Computed values

When a neutral Al vacancy in Fe5GaAl2 [I4/mmm] (32-atom cell, from the pure elements) is calculated with PBEsol, the formation energy is 3.17 eV.
We ran HISS on a (10-10) film of FePt2 (about 13 Å thick, with Ru for the outermost Fe) and found that its magnetic moment per atom is 1.35 Bohr magnetons per atom.